First-principles data

DFT-r2SCAN run on Ba3Sr9Al4O16F4 (P422, no. 89) finished: average volume per atom = 14.7 Å^3/atom